Calculated properties

Si(111), with one H on each top Si atom, etch step (*Si)3SiH + H2(g) → (*Si)2SiH2 + *SiH (H2 breaking the Si-Si back bond), 1.15 nm² cell by ωB97M-V//r²SCAN+rVV10 with a CCSD(T) cluster correction (remark: r2SCAN+rVV10 missed its lab check on barriers) → intrinsic activation energy (relative to the adsorbed reactant) 3.14 eV, TS energy relative to separated reactants 3.11 eV, activation energy of the reverse reaction 2.28 eV
a-SiO$_2$ surface, OH coverage 4.1 nm⁻², reaction O-H* + O-Hf(NEt2)3* → (O)2Hf(NEt2)2* + HNEt2 (later ligand exchange; following O-H* + Hf(NEt2)4 → O-Hf(NEt2)3* + HNEt2; the grafted Hf is bonded to one O of the surface), 1.45 nm² cell by RPBE//r²SCAN+rVV10 (remark: r2SCAN+rVV10 missed its lab check on barriers; may be largely strain; one patch of a glass that a learned potential made) → activation barrier 0.65 eV, activation energy of the reverse reaction starting from the adsorbed products 0.73 eV, overall reaction barrier, maximum energy rise from any state to a subsequent state, including product desorption 0.65 eV
otherwise clean Si(001)-(2×1) with all first-layer atoms being Ge, reaction SnH2* → Sn* + H2(g) (elimination from an adsorbed fragment; the group's H leaves with one of its own H atoms) bridging the two atoms of one dimer (Ge and Ge), 2.36 nm² cell by HSE06-D3(BJ)//r²SCAN+rVV10 (remark: not checked against measurements; the surface rearranged as it relaxed) → activation barrier from the start of the path 0.91 eV, activation energy of the reverse reaction starting from the adsorbed products 0.70 eV